Compound; System; Method; Remark; Most stable charge state from VBM to CBM of ML WSe2 [e]
O dangling bond (back-bonded to two Hf atoms) with added H near the amorphous HfO2/monolayer WSe2 interface; 1.1 angstroms inside the HfO2 (amorphous) from interface 1; r2SCAN+rVV10; "one site in one model; shallow levels aren't counted; a lower structure may be missing"; 0.00